DFT results

At the DFT (PBE) level, Al₃As₂Sb (#156) shows a lowest optical phonon frequency at Γ (imaginary shown as negative) of 53.35 1/cm. At the SevenNet-0 (machine-learned potential) level, Nb₄Co₇Cu (#10) shows a lowest optical phonon frequency at Γ (imaginary shown as negative) of 46.83 1/cm. At the MACE-MPA-0 (machine-learned potential) level, Mo2Ti3N5 (I4/mmm) shows a lowest optical phonon frequency at Γ (imaginary shown as negative) of -106.0 1/cm. At the DFT (PBE) level, HfTa2 (Fd-3m) (on the lattice of HfV2) shows a lowest optical phonon frequency at Γ (imaginary shown as negative) of 76.04 1/cm. According to DFT-LDA, a two-dimensional crystal of Sc₂SeTe₂ has a lowest optical phonon frequency at Γ (imaginary shown as negative) of 54.03 1/cm. At the Stillinger-Weber (force field) level, GaN (+1.2% equibiaxial strain in (0001)) shows a lowest optical phonon frequency at Γ (imaginary shown as negative) of 171.2 1/cm. According to SevenNet-0 (machine-learned potential), Cr₂Tl (#139) (under uniaxial strain of +1.5% in the [001] direction, other dimensions fixed) has a lowest optical phonon frequency at Γ (imaginary shown as negative) of 79.49 1/cm. According to PET-OMat-S (machine-learned potential), Ga₆AlAs₆Sb (#8) has a lowest optical phonon frequency at Γ (imaginary shown as negative) of 56.01 1/cm. According to PET-OMat-S (machine-learned potential), ordered LaGa₀.₅Al₀.₅O₃ (#123) has a lowest optical phonon frequency at Γ (imaginary shown as negative) of 65.14 1/cm. According to PET-MAD-S 1.6+D3(BJ) (machine-learned potential), 2H-WSe₂ (-0.75% equibiaxial strain in (0001)) has a lowest optical phonon frequency at Γ (imaginary shown as negative) of 13.72 1/cm. According to PET-OMat-S (machine-learned potential), Cd3Mg3S5Se (P3m1) has a lowest optical phonon frequency at Γ (imaginary shown as negative) of 27.68 1/cm. According to SevenNet-0 (machine-learned potential), SrAl₂TiO₆ (#121) has a lowest optical phonon frequency at Γ (imaginary shown as negative) of -252.1 1/cm. According to PET-MAD-S 1.6 (machine-learned potential), ordered NiS₀.₅Se₀.₅ (#187) has a lowest optical phonon frequency at Γ (imaginary shown as negative) of 98.31 1/cm. At the PBEsol+SOC level, Au₃Bi (#225) shows a lowest optical phonon frequency at Γ (imaginary shown as negative) of 55.85 1/cm. At the PET-OMat-S (machine-learned potential) level, ZrNbN₂ (#187) (uniaxial [112̄0] strain of +1.5%) shows a lowest optical phonon frequency at Γ (imaginary shown as negative) of 153.7 1/cm. According to DFT-LDA, wurtzite Si₀.₅Ge₀.₅ (+2% equibiaxial strain in (0001)) has a lowest optical phonon frequency at Γ (imaginary shown as negative) of 56.61 1/cm. At the PET-MAD-S 1.6 (machine-learned potential) level, MgCdSe2 (P63mc) (on the lattice of MgZnSe2) shows a lowest optical phonon frequency at Γ (imaginary shown as negative) of 22.57 1/cm. According to bond-order (force field), CdZnTe2 (P3m1) (-3% biaxial strain in the (0001) plane) has a lowest optical phonon frequency at Γ (imaginary shown as negative) of 60.65 1/cm. At the PET-OMAD-S (machine-learned potential) level, anti-NiAs-type NbN shows a lowest optical phonon frequency at Γ (imaginary shown as negative) of 183.4 1/cm. According to DFT (PBE), ordered Ta₀.₂₅Nb₀.₇₅P (#25) has a lowest optical phonon frequency at Γ (imaginary shown as negative) of 84.71 1/cm. According to SevenNet-l3i5 (machine-learned potential), GeZrO₄ (#115) has a lowest optical phonon frequency at Γ (imaginary shown as negative) of -86.57 1/cm. At the r2SCAN meta-GGA level, ThRh₂Si₂ (#139) ((100) biaxial strain, ε∥ = +2.4%, ε⊥ = 0) shows a lowest optical phonon frequency at Γ (imaginary shown as negative) of 100.0 1/cm. At the PBE+D3 level, LiAgClBr (#123) (-2.4% equibiaxial strain in (100)) shows a lowest optical phonon frequency at Γ (imaginary shown as negative) of -84.44 1/cm. According to DFT (PBEsol), NaSn₂AsBr₂ (#187) has a lowest optical phonon frequency at Γ (imaginary shown as negative) of 46.20 1/cm.